Computed values

| Formula | Symmetry | System | Method | Calculated minimum vertical band gap [eV] |
|---|---|---|---|---|
| AlB4N5 | I-4 | - | PBE0 | 6.858 |
| S | P21/c | at 6 GPa | HSE12s | 2.851 |